Computed values

formula  space group  system  functional  result
PbSn2Si5  No. 35  biaxial ε_∥ = +1%, (001) plane  DFT-r2SCAN  maximum distance from Pb to its first-shell neighbors 2.778 Å; lattice strain perpendicular to the (001) planes -0.835 %
PbSi3C2Ge2  No. 35  ε_[001] = -3%, uniaxial  DFT-r2SCAN  maximum distance from Pb to its first-shell neighbors 2.663 Å; avg. transverse strain ε_T 0.861 %
Pb2MgSe2Te  No. 44  -  DFT-PBEsol  maximum distance from Pb to its first-shell neighbors 3.247 Å
Y2CoZn4Pb4  Pmm2  -1% biaxial strain in the (010) plane  DFT-PBE  maximum distance from Pb to its first-shell neighbors 3.489 Å; lattice strain perpendicular to the (010) planes 0.897 %